Simulation summary

rhombohedral intermetallic Mg₃Au₂Ag₂ [R-3m, no. 166], (0001) slab, film 20.1 angstroms in thickness by LDA -> work function 3.95 eV
tetragonal lithium thallium selenide (LiTlSe₂) [I-42d, no. 122], (110) slab, film 10.5 angstroms in thickness by HSE06 -> calculated smallest direct gap 2.063 eV
gold, (10-10) slab, film 11.1 angstroms in thickness by HSE06 (remark: doubtful: it includes the strain energy of another functional's geometry) -> surface energy 0.93 J/m2; vs measured: Au (fcc, Fm-3m): mean surface energy = 1.4 J/m²
trigonal Ga₄In₄S₃Se₅ [P3m1, no. 156], neutral Ga vacancy defect (next to 1 In and 3 S), pure-element reservoirs, 48-atom supercell by N12 (remark: doubtful: it includes the strain energy of another functional's geometry) -> formation energy 2.15 eV